Simulation summary

1. AlH(CH3)2 adsorbed on (111)-oriented Al3Sc with Al/Sc termination after predeposition of 10.3 Sc atoms/nm², periodic surface cell of 1.16 square nanometres: rev-vdW-DF2 (remark: the program warned about an electronic state; it may split as it lands) nearest-neighbour Al_ads–Sc_surf distance 2.76 Å, nearest-neighbour C_ads–Sc_surf distance 2.40 Å, nearest-neighbour H_ads–Sc_surf distance 2.05 Å, Al-C bond length of the adsorbed species 2.09 Å, Al-H bond length of the adsorbed species 1.72 Å